DFT results

Crystal, Symmetry, System, Functional, Remark, Result
zinc-blende InP, F-43m, interstitial H, DD-RSH-CAM, this method missed its lab check, transition level above valence band (+1/-1) 1.32 eV; transition level below conduction band (+1/-1) 0.13 eV
cubic Y2O3, Ia-3, interstitial C, HSE06, a lower state may be missing; the host's gap may be too narrow; this method missed its lab check, transition level above valence band (+4/+2) 2.50 eV; transition level below conduction band (+4/+2) 3.16 eV; transition level above valence band (+2/+1) 3.23 eV; transition level below conduction band (+2/+1) 2.43 eV; transition level above valence band (-1/-2) 4.73 eV; transition level below conduction band (-1/-2) 0.92 eV
in-plane S divacancy in free-standing puckered monolayer GeS, -, -, HSE06, the same atoms are lower as another defect; such values missed their lab check, transition level above valence band (+1/0) 0.82 eV; transition level below conduction band (+1/0) 1.64 eV; transition level relative to the vacuum level (+1/0) -4.77 eV; transition level above valence band (0/-1) 1.92 eV; transition level below conduction band (0/-1) 0.54 eV; transition level relative to the vacuum level (0/-1) -3.67 eV
Fe_Mo defect in a free-standing 2H-MoS₂ monolayer, -, -, r2SCAN+rVV10 + SOC, such values missed their lab check, transition level above valence band (0/-1) 1.32 eV; transition level below conduction band (0/-1) 0.41 eV; transition level relative to the vacuum level (0/-1) -4.80 eV; transition level above valence band (-1/-2) 2.19 eV; transition level below conduction band (-1/-2) -0.46 eV; transition level relative to the vacuum level (-1/-2) -3.93 eV